First-principles data

- Ba2Ca(BO3)2 (C2/m), at 600 K: r2SCAN meta-GGA single-grain lattice thermal conductivity κl (a axis, 100 nm grain) 1.6 W m⁻¹ K⁻¹, b-axis κph within one 100 nm crystallite 1.3 W m⁻¹ K⁻¹, lattice contribution to the thermal conductivity along c within one grain of size 100 nm 1.0 W m⁻¹ K⁻¹